Simulation summary

Task: estimate the LDA result for Ga5As4Sb (I-4m2) (remark: doubtful: it includes the strain energy of another functional's geometry).
Answer: formation energy -0.27 eV per atom

Q: What does PBEsol give for HfNb3Ag4Ge8 (I4mm)?
A: The formation energy is -0.26 eV per atom.